Computed values

| compound | system | method | remark | Bader charge of Xe [e] | largest displacement of an atom of the glass [Å] | strain energy of the glass [eV] |
|---|---|---|---|---|---|---|
| non-crystalline SiCN hydrogenated to 39 at.% H (cell formula Si36N22C28H54) | one Xe atom, TS geometry at one supercell's bottleneck, centred 2.03 Å from the nearest atom of the empty host, with a closest Xe–H contact of 2.32 Å | r2SCAN+rVV10 | the glass is a bond-switching model | 0.04 | 0.66 | 0.66 |